Simulation summary

With DFT (r2SCAN), we obtain for ErCuS₂ [Pnma] an upper limit of the phonon spectrum of 372 1/cm, a frequency of the highest longitudinal optical (LO) mode at the Γ point of 372 1/cm, an average phonon frequency ⟨ω⟩ of 177 1/cm, a Debye temperature from the mean lattice vibrational frequency of 339 K, a maximum phonon gap width Δω_max of 44 1/cm and a vibrational zero-point energy of 32.9 meV per atom.
With DFT (r2SCAN), we obtain for Nb₂RuB₂ [P4/mnc] an upper limit of the phonon spectrum of 620 1/cm, an average phonon frequency ⟨ω⟩ of 329 1/cm, a Debye temperature from the mean lattice vibrational frequency of 631 K, a maximum phonon gap width Δω_max of 161 1/cm, a vibrational zero-point energy of 61.2 meV per atom and a constant-volume specific heat (Cv, 298 K) of 0.321 J/(g K).
Calculations on Li2SeO4 [R-3] with DFT (r2SCAN) yield an upper limit of the phonon spectrum of 945 1/cm, a frequency of the highest longitudinal optical (LO) mode at the Γ point of 945 1/cm, an average phonon frequency ⟨ω⟩ of 426 1/cm, a Debye temperature from the mean lattice vibrational frequency of 816 K, a maximum phonon gap width Δω_max of 283 1/cm and a vibrational zero-point energy of 79.1 meV per atom.
With r²SCAN+U+rVV10, we obtain for Mn₅O₉F [P1] an upper limit of the phonon spectrum of 681 1/cm, a frequency of the highest longitudinal optical (LO) mode at the Γ point of 678 1/cm, an average phonon frequency ⟨ω⟩ of 424 1/cm, a Debye temperature from the mean lattice vibrational frequency of 813 K, a maximum phonon gap width Δω_max of 0 1/cm and a vibrational zero-point energy of 78.8 meV per atom.
With DFT (r2SCAN), we obtain for AgCrO4 [Cmcm] (remark: has imaginary modes; may be too low, without LO-TO splitting) an upper limit of the phonon spectrum of 887 1/cm.
Calculations on ZnMnCrS₄ [Imma] with DFT (r2SCAN) yield an upper limit of the phonon spectrum of 386 1/cm, an average phonon frequency ⟨ω⟩ of 225 1/cm, a Debye temperature from the mean lattice vibrational frequency of 433 K, a maximum phonon gap width Δω_max of 0 1/cm, a vibrational zero-point energy of 41.9 meV per atom and a constant-volume specific heat (Cv, 298 K) of 0.521 J/(g K).
Calculations on Gd₄Zr₃O₁₂ [P1̄] with DFT (r2SCAN) yield an upper limit of the phonon spectrum of 728 1/cm, an average phonon frequency ⟨ω⟩ of 326 1/cm, a Debye temperature from the mean lattice vibrational frequency of 625 K, a maximum phonon gap width Δω_max of 16 1/cm, a vibrational zero-point energy of 60.6 meV per atom and a constant-volume specific heat (Cv, 298 K) of 0.345 J/(g K).
With DFT (r2SCAN), we obtain for La₂O(CN₂)₂ [C2/c] an upper limit of the phonon spectrum of 2119 1/cm, a frequency of the highest longitudinal optical (LO) mode at the Γ point of 2119 1/cm, an average phonon frequency ⟨ω⟩ of 504 1/cm, a Debye temperature from the mean lattice vibrational frequency of 966 K, a maximum phonon gap width Δω_max of 719 1/cm and a vibrational zero-point energy of 93.7 meV per atom.
Calculations on SrPdWO₆ [P312] with DFT (r2SCAN) yield an upper limit of the phonon spectrum of 777 1/cm, an average phonon frequency ⟨ω⟩ of 362 1/cm, a Debye temperature from the mean lattice vibrational frequency of 695 K, a maximum phonon gap width Δω_max of 136 1/cm, a vibrational zero-point energy of 67.3 meV per atom and a constant-volume specific heat (Cv, 298 K) of 0.357 J/(g K).
With DFT (r2SCAN), we obtain for mercuric sulfate [Pmn2₁] an upper limit of the phonon spectrum of 1188 1/cm, a frequency of the highest longitudinal optical (LO) mode at the Γ point of 1188 1/cm, an average phonon frequency ⟨ω⟩ of 447 1/cm, a Debye temperature from the mean lattice vibrational frequency of 858 K, a maximum phonon gap width Δω_max of 315 1/cm and a vibrational zero-point energy of 83.2 meV per atom.
With r²SCAN+rVV10, we obtain for U₂O₃Cl₄ [C2/m] an upper limit of the phonon spectrum of 810 1/cm and a frequency of the highest longitudinal optical (LO) mode at the Γ point of 783 1/cm.
Calculations on ZrTeO₅ [C2/c] with DFT (r2SCAN) yield an upper limit of the phonon spectrum of 968 1/cm, a frequency of the highest longitudinal optical (LO) mode at the Γ point of 967 1/cm, an average phonon frequency ⟨ω⟩ of 397 1/cm, a Debye temperature from the mean lattice vibrational frequency of 762 K, a maximum phonon gap width Δω_max of 43 1/cm and a vibrational zero-point energy of 73.9 meV per atom.
With DFT (r2SCAN), we obtain for zinc sulphide [P3m1] an upper limit of the phonon spectrum of 343 1/cm, a frequency of the highest longitudinal optical (LO) mode at the Γ point of 343 1/cm, an average phonon frequency ⟨ω⟩ of 213 1/cm, a Debye temperature from the mean lattice vibrational frequency of 409 K, a maximum phonon gap width Δω_max of 61 1/cm and a vibrational zero-point energy of 39.7 meV per atom. Measurements on ZnS (cubic, F-43m) find a zone-centre LO phonon of 352 cm⁻¹ (300 K). Measurements on ZnS (phase not stated) find a Debye temperature of 315 K (calorimetric, limit T to 0 K).
With DFT (r2SCAN), we obtain for Cu₂Ru₃O₈ [C2/m] (remark: may be too low, without LO-TO splitting) an upper limit of the phonon spectrum of 725 1/cm.
Calculations on nickelaustinite (CaNi(AsO₄)(OH)) with r²SCAN+U yield an upper limit of the phonon spectrum of 3534 1/cm, a frequency of the highest longitudinal optical (LO) mode at the Γ point of 3534 1/cm, an average phonon frequency ⟨ω⟩ of 530 1/cm, a Debye temperature from the mean lattice vibrational frequency of 1017 K, a maximum phonon gap width Δω_max of 2504 1/cm and a vibrational zero-point energy of 98.6 meV per atom.
Calculations on Na₂Zn₂Si₂O₇ [Ama2] with DFT (r2SCAN) yield an upper limit of the phonon spectrum of 1046 1/cm, a frequency of the highest longitudinal optical (LO) mode at the Γ point of 1046 1/cm, an average phonon frequency ⟨ω⟩ of 413 1/cm, a Debye temperature from the mean lattice vibrational frequency of 793 K, a maximum phonon gap width Δω_max of 126 1/cm and a vibrational zero-point energy of 76.8 meV per atom.
With DFT (r2SCAN), we obtain for 33R-SiC [R3m] an upper limit of the phonon spectrum of 978 1/cm, a frequency of the highest longitudinal optical (LO) mode at the Γ point of 978 1/cm, an average phonon frequency ⟨ω⟩ of 602 1/cm, a Debye temperature from the mean lattice vibrational frequency of 1156 K, a maximum phonon gap width Δω_max of 110 1/cm and a vibrational zero-point energy of 112.0 meV per atom. In experiments on SiC (3C, F-43m), the Debye temperature is 1200 K (300 K). In experiments on SiC (cubic, F-43m), the zone-centre LO phonon is 972 cm⁻¹.
Calculations on rhombohedral perovskite BiAlO₃ with DFT (r2SCAN) yield an upper limit of the phonon spectrum of 743 1/cm, an average phonon frequency ⟨ω⟩ of 359 1/cm, a Debye temperature from the mean lattice vibrational frequency of 689 K, a maximum phonon gap width Δω_max of 33 1/cm, a vibrational zero-point energy of 66.8 meV per atom and a constant-volume specific heat (Cv, 298 K) of 0.334 J/(g K).
Calculations on BaPr₂PdO₅ [P4/mbm] with DFT (r2SCAN) yield an upper limit of the phonon spectrum of 683 1/cm, an average phonon frequency ⟨ω⟩ of 268 1/cm, a Debye temperature from the mean lattice vibrational frequency of 514 K, a maximum phonon gap width Δω_max of 120 1/cm, a vibrational zero-point energy of 49.8 meV per atom and a constant-volume specific heat (Cv, 298 K) of 0.313 J/(g K).
With r²SCAN+U, we obtain for Mg₁₄ZnNiO₁₆ [P4/mmm] an upper limit of the phonon spectrum of 688 1/cm, a frequency of the highest longitudinal optical (LO) mode at the Γ point of 685 1/cm, an average phonon frequency ⟨ω⟩ of 388 1/cm, a Debye temperature from the mean lattice vibrational frequency of 745 K, a maximum phonon gap width Δω_max of 0 1/cm and a vibrational zero-point energy of 72.2 meV per atom.
With DFT (r2SCAN), we obtain for α-germanium(IV) nitride an upper limit of the phonon spectrum of 909 1/cm, a frequency of the highest longitudinal optical (LO) mode at the Γ point of 909 1/cm, an average phonon frequency ⟨ω⟩ of 477 1/cm, a Debye temperature from the mean lattice vibrational frequency of 914 K, a maximum phonon gap width Δω_max of 269 1/cm and a vibrational zero-point energy of 88.6 meV per atom.
Calculations on Mo2TeSeS2 [P3m1] with r²SCAN+rVV10 (remark: may be too low, without LO-TO splitting) yield an upper limit of the phonon spectrum of 452 1/cm.
Calculations on NiTa2O6 [P321] with r²SCAN+U yield an upper limit of the phonon spectrum of 887 1/cm, an average phonon frequency ⟨ω⟩ of 376 1/cm, a Debye temperature from the mean lattice vibrational frequency of 721 K, a maximum phonon gap width Δω_max of 68 1/cm, a vibrational zero-point energy of 69.9 meV per atom and a constant-volume specific heat (Cv, 298 K) of 0.326 J/(g K).
Calculations on TiRuP [P6̄2m] with DFT (r2SCAN) yield an upper limit of the phonon spectrum of 430 1/cm, an average phonon frequency ⟨ω⟩ of 234 1/cm, a Debye temperature from the mean lattice vibrational frequency of 449 K, a maximum phonon gap width Δω_max of 26 1/cm, a vibrational zero-point energy of 43.6 meV per atom and a constant-volume specific heat (Cv, 298 K) of 0.369 J/(g K).
Calculations on YScO₂Te [P2₁/m] with DFT (r2SCAN) yield an upper limit of the phonon spectrum of 610 1/cm, a frequency of the highest longitudinal optical (LO) mode at the Γ point of 603 1/cm, an average phonon frequency ⟨ω⟩ of 276 1/cm, a Debye temperature from the mean lattice vibrational frequency of 530 K, a maximum phonon gap width Δω_max of 0 1/cm and a vibrational zero-point energy of 51.3 meV per atom.
With DFT (r2SCAN), we obtain for Zn₂InGaO₅ [P6₃/mmc] an upper limit of the phonon spectrum of 663 1/cm, an average phonon frequency ⟨ω⟩ of 339 1/cm, a Debye temperature from the mean lattice vibrational frequency of 650 K, a maximum phonon gap width Δω_max of 0 1/cm, a vibrational zero-point energy of 63.0 meV per atom and a constant-volume specific heat (Cv, 298 K) of 0.444 J/(g K).
Calculations on orthorhombic Sr2Ge [Pnma] with DFT (r2SCAN) yield an upper limit of the phonon spectrum of 170 1/cm, a frequency of the highest longitudinal optical (LO) mode at the Γ point of 170 1/cm, an average phonon frequency ⟨ω⟩ of 103 1/cm, a Debye temperature from the mean lattice vibrational frequency of 197 K, a maximum phonon gap width Δω_max of 0 1/cm and a vibrational zero-point energy of 19.1 meV per atom.
With DFT (r2SCAN), we obtain for Ti3Pt4Bi2Sb2 [I-42m] an upper limit of the phonon spectrum of 267 1/cm, a frequency of the highest longitudinal optical (LO) mode at the Γ point of 264 1/cm, an average phonon frequency ⟨ω⟩ of 153 1/cm, a Debye temperature from the mean lattice vibrational frequency of 293 K, a maximum phonon gap width Δω_max of 25 1/cm and a vibrational zero-point energy of 28.4 meV per atom.
With DFT (r2SCAN), we obtain for SrMn2S4 [Fdd2] (remark: may be too low, without LO-TO splitting) an upper limit of the phonon spectrum of 369 1/cm.
Calculations on Li₂Cu₂TeO₆ [C2/m] with DFT (r2SCAN) yield an upper limit of the phonon spectrum of 712 1/cm, a frequency of the highest longitudinal optical (LO) mode at the Γ point of 708 1/cm, an average phonon frequency ⟨ω⟩ of 361 1/cm, a Debye temperature from the mean lattice vibrational frequency of 692 K, a maximum phonon gap width Δω_max of 0 1/cm and a vibrational zero-point energy of 67.1 meV per atom.
Calculations on rhodium(III) sulfate [R3̄] with DFT (r2SCAN) yield an upper limit of the phonon spectrum of 1248 1/cm, a frequency of the highest longitudinal optical (LO) mode at the Γ point of 1248 1/cm, an average phonon frequency ⟨ω⟩ of 523 1/cm, a Debye temperature from the mean lattice vibrational frequency of 1003 K, a maximum phonon gap width Δω_max of 318 1/cm and a vibrational zero-point energy of 97.2 meV per atom.
With DFT (r2SCAN), we obtain for BaMgTaN3 [Cmcm] an upper limit of the phonon spectrum of 860 1/cm and a frequency of the highest longitudinal optical (LO) mode at the Γ point of 858 1/cm.